When Ta3V3Nb [R-3] is calculated with r2SCAN+SOC (remark: doubtful: it includes the strain energy of another functional's geometry), the energy of mixing from Ta6Nb and V6Nb in the R-3 structure is 9.977 meV/atom.